Calculated properties

1. amorphous InGaZnO4 (cooled at 270 K/ps), Ga atom (bonded to 4 O; 3.54 Å from the defect) at an O vacancy (charge +2; the missing O was bonded to 2 In and 1 Ga; nearest metals Ga at 1.9 Å, In at 2.4 Å, In at 2.6 Å, Ga at 3.5 Å and Ga at 3.5 Å): LAK on r²SCAN geometries (remark: such values missed their lab check; a learned potential made the glass) ⁷¹Ga quadrupolar coupling constant C_Q 12.5 MHz
2. a-InGaO (In:Ga = 1:5), Ga atom (bonded to 4 O; 3.71 Å from the defect) at interstitial H (charge -1; as a hydroxyl; nearest metals Ga at 2.4 Å, Ga at 2.4 Å, In at 2.5 Å, In at 2.6 Å and Ga at 3.0 Å): HSE06 on r²SCAN geometries (remark: such values missed their lab check; a learned potential made the glass; metals trap two of the electrons, and in HSE06 such forms are almost never as stable as charge +1) ⁷¹Ga quadrupolar coupling constant C_Q 15.1 MHz
3. amorphous Ga2O3, Ga atom (with a share of the trapped electrons; neighbours O at 1.87, 1.96 and 2.02 Å; nearest metal Ga at 2.63 Å; 1.26 Å from the defect) at an O vacancy (charge 0; the missing O was bonded to 2 Ga; nearest metals Ga at 1.3 Å, Ga at 1.6 Å, Ga at 3.0 Å, Ga at 3.5 Å and Ga at 3.7 Å): HSE06 on r²SCAN geometries (remark: such values missed their lab check; a learned potential made the glass; includes a lasting rearrangement of the glass) ⁷¹Ga quadrupolar coupling constant C_Q -32.1 MHz, asymmetry parameter η of the electric field gradient tensor 0.64
4. amorphous In-Ga-Zn oxide (In:Ga:Zn = 1:2:1), Ga atom (bonded to 5 O at 1.90 to 2.01 Å), defect-free, quenched sample 1: r2SCAN (remark: such values missed their lab check; a learned potential made the glass) ⁷¹Ga quadrupolar coupling constant C_Q 14.3 MHz, asymmetry parameter η of the electric field gradient tensor 0.51
5. amorphous In-Ga-Zn-O (In:Ga:Zn = 2:1:2), Ga atom (bonded to 4 O; 3.69 Å from the defect) at an O vacancy holding one H (charge -1; as H on metal; the missing O was bonded to 1 In, 1 Ga and 2 Zn; nearest metals Ga at 1.5 Å, In at 1.9 Å, Zn at 2.2 Å, In at 3.0 Å and In at 3.6 Å): LAK on r²SCAN geometries (remark: such values missed their lab check; a learned potential made the glass; metals trap two of the electrons, and in HSE06 such forms are almost never as stable as charge +1) ⁷¹Ga quadrupolar coupling constant C_Q 12.5 MHz
6. amorphous In-Ga-Zn-O (In:Ga:Zn = 1:3:6), Ga atom (with a share of the trapped electrons; neighbours O at 1.82, 1.85 and 2.00 Å; nearest metal Ga at 2.53 Å; 1.67 Å from the defect) at an O vacancy (charge 0; the missing O was bonded to 1 In, 2 Ga and 1 Zn; nearest metals Ga at 1.6 Å, Ga at 1.7 Å, Zn at 1.8 Å, In at 2.8 Å and Ga at 3.2 Å): LAK on r²SCAN geometries (remark: such values missed their lab check; a learned potential made the glass) ⁷¹Ga quadrupolar coupling constant C_Q 24.8 MHz, asymmetry parameter η of the electric field gradient tensor 0.75
7. amorphous In-Ga-Zn oxide (In:Ga:Zn = 3:1:1), Ga atom (bonded to 4 O; 3.45 Å from the defect) at interstitial H (charge +1; as a hydroxyl; nearest metals In at 2.4 Å, In at 2.5 Å, In at 2.6 Å, Ga at 3.1 Å and In at 3.1 Å): LAK on r²SCAN geometries (remark: such values missed their lab check; a learned potential made the glass) ⁷¹Ga quadrupolar coupling constant C_Q -13.2 MHz
8. amorphous In-Ga-Zn-O (In:Ga:Zn = 1:3:2), Ga atom (bonded to 5 O at 1.83 to 2.00 Å), melt-quench model no. 3, without defects: r²SCAN with semicore states (remark: such values missed their lab check; a learned potential made the glass) ⁷¹Ga quadrupolar coupling constant C_Q -12.0 MHz
9. a-GaZnO (Ga:Zn = 2:1), Ga atom (bonded to 4 O at 1.82 to 1.93 Å) (the higher in coupling of 2 such), melt-quench model no. 2, without defects: LAK on r²SCAN geometries (remark: such values missed their lab check; a learned potential made the glass) ⁷¹Ga quadrupolar coupling constant C_Q 25.4 MHz
10. amorphous In-Ga-Zn oxide (In:Ga:Zn = 1:4:1), Ga atom (bonded to 4 O at 1.83 to 1.87 Å) (the 2nd highest in coupling of 4 such), defect-free, quenched sample 1: LAK on r²SCAN geometries (remark: such values missed their lab check; a learned potential made the glass) ⁷¹Ga quadrupolar coupling constant C_Q 8.4 MHz
11. amorphous In-Ga-Zn-O (In:Ga:Zn = 3:2:1), Ga atom (bonded to 4 O at 1.81 to 1.99 Å), melt-quench model no. 2, without defects: LAK on r²SCAN geometries (remark: such values missed their lab check; a learned potential made the glass) ⁷¹Ga quadrupolar coupling constant C_Q 28.4 MHz
12. amorphous In-Ga-Zn oxide (In:Ga:Zn = 1:1:2), Ga atom (bonded to 4 O; 2.60 Å from the defect) at interstitial H (charge -1; as H on metal; nearest metals Zn at 1.7 Å, In at 2.1 Å, Zn at 2.3 Å, Ga at 2.6 Å and In at 3.2 Å): r2SCAN (remark: such values missed their lab check; a learned potential made the glass; usually not the lowest form at this charge) ⁷¹Ga quadrupolar coupling constant C_Q -12.6 MHz, asymmetry parameter η of the electric field gradient tensor 0.44